Calculated properties

| crystal | symmetry | system | method | result |
|---|---|---|---|---|
| WMoS2Se2 | P3m1, no. 156 | As(S) defect (next to 3 W), 1 in 8 | PBE+D3(BJ) | unit-cell parameter a 3.232 angstrom; unit cell dimension c 12.26 angstrom; mean dopant–neighbour distance over the 3 closest atoms 2.527 angstrom; relative change in mean atomic volume -0.102 % |
| Th2SiGeO8 | I-4m2 | Al substituting for Ge, 1 in 4 | r2SCAN meta-GGA | unit-cell parameter a 7.193 angstrom; unit cell dimension c 6.453 angstrom; mean dopant–neighbour distance over the 4 closest atoms 1.764 angstrom; relative change in mean atomic volume -0.244 % |
| Mg2SSe | I-4m2 | Cl substituting for S, 1 in 8 | DFT (PBE) | unit-cell parameter a 8.310 angstrom; unit cell dimension c 11.75 angstrom; mean dopant–neighbour distance over the 4 closest atoms 2.694 angstrom; relative change in mean atomic volume 1.773 % |
| RbCuTiP2 (rubidium copper titanium phosphide) | P-4m2, no. 115 | - | DFT (PBEsol) | unit-cell parameter a 4.005 angstrom; unit cell dimension c 7.636 angstrom; D_calc 3.509 g/cc; mean nearest-neighbour distance 2.544 angstrom; mean bond length at the P site for 4-fold coordination 2.369 angstrom |